Simulation summary

Formula; Space group; System; Theory; Remark; Result; measured
hexagonal Zn4Lu3Si2; P-62m; -; HSE06 hybrid DFT; -; "elastic stiffness coefficient c33 165.5 GPa; elastic stiffness coefficient c44 89.92 GPa; polycrystalline Poisson's ratio ν (Hill average) 0.191; isotropic aggregate V_P 4.592 km s⁻¹; transverse sound velocity v_t of the polycrystalline aggregate 2.839 km s⁻¹; θ_D from the mean sound velocity 354.5 K"; -
Mg4IrCu3; P4/mmm; -; r2SCAN meta-GGA; -; "elastic stiffness coefficient c33 109.6 GPa; elastic stiffness coefficient c44 70.60 GPa; polycrystalline Poisson's ratio ν (Hill average) 0.362; isotropic aggregate V_P 4.424 km s⁻¹; transverse sound velocity v_t of the polycrystalline aggregate 2.056 km s⁻¹; θ_D from the mean sound velocity 279.3 K"; -
hexagonal Y2Mg2O5; P6_3/mmc; -; DFT (PBEsol); -; "elastic stiffness coefficient c33 198.2 GPa; elastic stiffness coefficient c44 49.11 GPa; polycrystalline Poisson's ratio ν (Hill average) 0.324; isotropic aggregate V_P 6.907 km s⁻¹; transverse sound velocity v_t of the polycrystalline aggregate 3.524 km s⁻¹; θ_D from the mean sound velocity 487.3 K"; -
NiMoF6; R-3; -; r2SCAN meta-GGA; -; "elastic stiffness coefficient c33 100.0 GPa; elastic stiffness coefficient c44 47.76 GPa; maximum local spin moment 1.732 Bohr magnetons; polycrystalline Poisson's ratio ν (Hill average) 0.174; isotropic aggregate V_P 4.106 km s⁻¹; transverse sound velocity v_t of the polycrystalline aggregate 2.580 km s⁻¹"; -
rhombohedral BiRbSTe; R3m; -; r2SCAN meta-GGA; -; "elastic stiffness coefficient c33 52.94 GPa; elastic stiffness coefficient c44 20.74 GPa; polycrystalline Poisson's ratio ν (Hill average) 0.267; isotropic aggregate V_P 3.207 km s⁻¹; transverse sound velocity v_t of the polycrystalline aggregate 1.809 km s⁻¹; θ_D from the mean sound velocity 185.4 K"; -
tetragonal AlNi2Nb; P4/mmm; -; DFT (PBEsol); -; "elastic stiffness coefficient c33 271.6 GPa; elastic stiffness coefficient c44 133.2 GPa; polycrystalline Poisson's ratio ν (Hill average) 0.305; isotropic aggregate V_P 6.327 km s⁻¹; transverse sound velocity v_t of the polycrystalline aggregate 3.350 km s⁻¹; θ_D from the mean sound velocity 477.3 K"; AlNi2Nb (Heusler, Fm-3m): Debye temperature = 300 K
hexagonal ScYCS; P6_3mc; -; DFT (PBEsol); -; "elastic stiffness coefficient c33 256.0 GPa; elastic stiffness coefficient c44 85.30 GPa; polycrystalline Poisson's ratio ν (Hill average) 0.222; isotropic aggregate V_P 7.254 km s⁻¹; transverse sound velocity v_t of the polycrystalline aggregate 4.336 km s⁻¹; θ_D from the mean sound velocity 558.7 K"; -
CoPtRu2Al4; P4mm; -; DFT (PBEsol); -; "elastic stiffness coefficient c33 349.7 GPa; elastic stiffness coefficient c44 116.5 GPa; polycrystalline Poisson's ratio ν (Hill average) 0.293; isotropic aggregate V_P 6.135 km s⁻¹; transverse sound velocity v_t of the polycrystalline aggregate 3.320 km s⁻¹; θ_D from the mean sound velocity 469.4 K"; -
tetragonal Sr2Cs2PAs; P4mm; -; HSE06 hybrid DFT; -; "elastic stiffness coefficient c33 32.55 GPa; elastic stiffness coefficient c44 4.30 GPa; polycrystalline Poisson's ratio ν (Hill average) 0.304; isotropic aggregate V_P 2.884 km s⁻¹; transverse sound velocity v_t of the polycrystalline aggregate 1.530 km s⁻¹; θ_D from the mean sound velocity 148.4 K"; -
CoNiP; P4/nmm; -; r2SCAN meta-GGA; -; "elastic stiffness coefficient c33 469.9 GPa; elastic stiffness coefficient c44 91.78 GPa; polycrystalline Poisson's ratio ν (Hill average) 0.314; isotropic aggregate V_P 6.827 km s⁻¹; transverse sound velocity v_t of the polycrystalline aggregate 3.553 km s⁻¹; θ_D from the mean sound velocity 537.9 K"; -
tetragonal germanium disulfide; P4_2/nmc; -; rVV10; -; "elastic stiffness coefficient c33 32.15 GPa; elastic stiffness coefficient c44 11.23 GPa; polycrystalline Poisson's ratio ν (Hill average) 0.286"; -
tetragonal TiRb2ClBr5; I4mm; -; DFT (PBEsol); -; "elastic stiffness coefficient c33 19.06 GPa; elastic stiffness coefficient c44 8.90 GPa; polycrystalline Poisson's ratio ν (Hill average) 0.282; isotropic aggregate V_P 2.370 km s⁻¹; transverse sound velocity v_t of the polycrystalline aggregate 1.305 km s⁻¹; θ_D from the mean sound velocity 138.4 K"; -
trigonal Cd3Au4Nb2; P-3m1; -; DFT (PBEsol); -; "elastic stiffness coefficient c33 203.6 GPa; elastic stiffness coefficient c44 31.74 GPa; polycrystalline Poisson's ratio ν (Hill average) 0.391; isotropic aggregate V_P 3.742 km s⁻¹; transverse sound velocity v_t of the polycrystalline aggregate 1.582 km s⁻¹; θ_D from the mean sound velocity 203.1 K"; -
tetragonal InCs2Cl5; P4/mmm; -; DFT (PBEsol); -; "elastic stiffness coefficient c33 48.28 GPa; elastic stiffness coefficient c44 4.82 GPa; polycrystalline Poisson's ratio ν (Hill average) 0.274; isotropic aggregate V_P 2.470 km s⁻¹; transverse sound velocity v_t of the polycrystalline aggregate 1.377 km s⁻¹; θ_D from the mean sound velocity 139.9 K"; -
rhombohedral CdIn2SrCl6; R3; -; DFT (PBEsol); -; "elastic stiffness coefficient c33 20.95 GPa; elastic stiffness coefficient c44 8.52 GPa; polycrystalline Poisson's ratio ν (Hill average) 0.383; isotropic aggregate V_P 2.962 km s⁻¹; transverse sound velocity v_t of the polycrystalline aggregate 1.290 km s⁻¹; θ_D from the mean sound velocity 140.1 K"; -
rhombohedral CuLuO2; R-3m; -; r2SCAN meta-GGA; -; "elastic stiffness coefficient c33 327.0 GPa; elastic stiffness coefficient c44 14.94 GPa; polycrystalline Poisson's ratio ν (Hill average) 0.370"; -
monoclinic Zn2Au2LaLi; C2/m; -; DFT (PBEsol); doubtful: it relaxed to a cell whose proportions differ from the given one's by over 8%; "elastic stiffness coefficient c33 100.3 GPa; elastic stiffness coefficient c44 12.14 GPa; polycrystalline Poisson's ratio ν (Hill average) 0.377; isotropic aggregate V_P 3.380 km s⁻¹; transverse sound velocity v_t of the polycrystalline aggregate 1.501 km s⁻¹; θ_D from the mean sound velocity 188.3 K"; -
rhombohedral BiTlSTe; R3m; in the KBiSTe lattice; DFT (PBEsol); -; "elastic stiffness coefficient c33 27.83 GPa; elastic stiffness coefficient c44 19.00 GPa; polycrystalline Poisson's ratio ν (Hill average) 0.238; isotropic aggregate V_P 2.520 km s⁻¹; transverse sound velocity v_t of the polycrystalline aggregate 1.478 km s⁻¹; θ_D from the mean sound velocity 155.2 K"; -
tetragonal Co4Sc5Si; P4/mmm; -; HSE06 hybrid DFT; -; "elastic stiffness coefficient c33 172.1 GPa; elastic stiffness coefficient c44 78.04 GPa; maximum local spin moment 1.648 Bohr magnetons; polycrystalline Poisson's ratio ν (Hill average) 0.187; isotropic aggregate V_P 6.057 km s⁻¹; transverse sound velocity v_t of the polycrystalline aggregate 3.759 km s⁻¹"; -
tetragonal CdCu2Sc3; P4/mmm; -; DFT (PBEsol); -; "elastic stiffness coefficient c33 113.9 GPa; elastic stiffness coefficient c44 59.69 GPa; polycrystalline Poisson's ratio ν (Hill average) 0.302; isotropic aggregate V_P 4.973 km s⁻¹; transverse sound velocity v_t of the polycrystalline aggregate 2.646 km s⁻¹; θ_D from the mean sound velocity 335.6 K"; -
tetragonal ZnCuBaGe2; I-4m2; -; r2SCAN meta-GGA; -; "elastic stiffness coefficient c33 95.96 GPa; elastic stiffness coefficient c44 53.99 GPa; polycrystalline Poisson's ratio ν (Hill average) 0.235; isotropic aggregate V_P 4.315 km s⁻¹; transverse sound velocity v_t of the polycrystalline aggregate 2.540 km s⁻¹; θ_D from the mean sound velocity 305.1 K"; -
tetragonal Ca6SiGeO2; P4/mmm; -; r2SCAN meta-GGA; -; "elastic stiffness coefficient c33 142.4 GPa; elastic stiffness coefficient c44 54.22 GPa; polycrystalline Poisson's ratio ν (Hill average) 0.169; isotropic aggregate V_P 6.862 km s⁻¹; transverse sound velocity v_t of the polycrystalline aggregate 4.331 km s⁻¹; θ_D from the mean sound velocity 515.0 K"; -
Ba4SbTe2Cl; I4/mmm; -; r2SCAN meta-GGA; -; "elastic stiffness coefficient c33 55.04 GPa; elastic stiffness coefficient c44 11.14 GPa; polycrystalline Poisson's ratio ν (Hill average) 0.251; isotropic aggregate V_P 3.261 km s⁻¹; transverse sound velocity v_t of the polycrystalline aggregate 1.881 km s⁻¹; θ_D from the mean sound velocity 178.2 K"; -
tetragonal WCo2Ge3; P-4m2; -; r2SCAN meta-GGA; -; "elastic stiffness coefficient c33 300.1 GPa; elastic stiffness coefficient c44 46.06 GPa; polycrystalline Poisson's ratio ν (Hill average) 0.332; isotropic aggregate V_P 5.238 km s⁻¹; transverse sound velocity v_t of the polycrystalline aggregate 2.625 km s⁻¹; θ_D from the mean sound velocity 358.4 K"; -
tetragonal Ti2LaBaO5; P4/mmm; -; DFT (PBEsol); -; "elastic stiffness coefficient c33 213.4 GPa; elastic stiffness coefficient c44 78.60 GPa; polycrystalline Poisson's ratio ν (Hill average) 0.268; isotropic aggregate V_P 6.672 km s⁻¹; transverse sound velocity v_t of the polycrystalline aggregate 3.756 km s⁻¹; θ_D from the mean sound velocity 526.7 K"; -
SnSi4; I41/amd; -; DFT (PBEsol); -; "elastic stiffness coefficient c33 128.1 GPa; elastic stiffness coefficient c44 58.24 GPa; polycrystalline Poisson's ratio ν (Hill average) 0.245; empirical Vickers hardness estimate 7.337 GPa; isotropic aggregate V_P 6.503 km s⁻¹; transverse sound velocity v_t of the polycrystalline aggregate 3.780 km s⁻¹"; -
SrCa3Au4; P3m1; -; r2SCAN meta-GGA; -; "elastic stiffness coefficient c33 29.80 GPa; elastic stiffness coefficient c44 8.98 GPa; polycrystalline Poisson's ratio ν (Hill average) 0.400; isotropic aggregate V_P 2.458 km s⁻¹; transverse sound velocity v_t of the polycrystalline aggregate 1.002 km s⁻¹; θ_D from the mean sound velocity 108.1 K"; -
Ca7As3O2; I4/mmm; -; DFT (PBEsol); -; "elastic stiffness coefficient c33 88.87 GPa; elastic stiffness coefficient c44 34.73 GPa; polycrystalline Poisson's ratio ν (Hill average) 0.255; isotropic aggregate V_P 5.499 km s⁻¹; transverse sound velocity v_t of the polycrystalline aggregate 3.155 km s⁻¹; θ_D from the mean sound velocity 376.8 K"; -
Ti6CoCu; I4/mmm; -; DFT (PBEsol); -; "elastic stiffness coefficient c33 167.9 GPa; elastic stiffness coefficient c44 79.67 GPa; polycrystalline Poisson's ratio ν (Hill average) 0.317; isotropic aggregate V_P 6.124 km s⁻¹; transverse sound velocity v_t of the polycrystalline aggregate 3.169 km s⁻¹; θ_D from the mean sound velocity 430.1 K"; -
tetragonal PdMg2H4; I4/mmm; -; DFT (PBEsol); -; "elastic stiffness coefficient c33 189.2 GPa; elastic stiffness coefficient c44 41.43 GPa; polycrystalline Poisson's ratio ν (Hill average) 0.266; isotropic aggregate V_P 5.706 km s⁻¹; transverse sound velocity v_t of the polycrystalline aggregate 3.224 km s⁻¹; θ_D from the mean sound velocity 515.1 K"; -
rhombohedral W5Ta2; R-3m; -; DFT (PBEsol); -; "elastic stiffness coefficient c33 439.0 GPa; elastic stiffness coefficient c44 136.6 GPa; polycrystalline Poisson's ratio ν (Hill average) 0.306; isotropic aggregate V_P 4.948 km s⁻¹; transverse sound velocity v_t of the polycrystalline aggregate 2.615 km s⁻¹; θ_D from the mean sound velocity 344.3 K"; -
tetragonal Sn2NiSrGe; I4mm; -; DFT (PBEsol); -; "elastic stiffness coefficient c33 118.5 GPa; elastic stiffness coefficient c44 36.92 GPa; polycrystalline Poisson's ratio ν (Hill average) 0.286; isotropic aggregate V_P 4.159 km s⁻¹; transverse sound velocity v_t of the polycrystalline aggregate 2.277 km s⁻¹; θ_D from the mean sound velocity 269.4 K"; -